When F₃HgNi (Pm-3m) (ferromagnetic (001) planes stacked antiferromagnetically) is calculated with DFT-LDA, the V/N is 12 Å³ per atom.

When W3MoO12 (P4/mmm) (-3% uniaxial strain along [001], other dimensions held) is calculated with DFT (PBEsol), the average nearest-neighbour interatomic distance is 1.872 Å, the shortest center-to-vertex distance in the O coordination polyhedron is 1.845 Å and the longest O–neighbour distance in the first coordination sphere is 1.907 Å.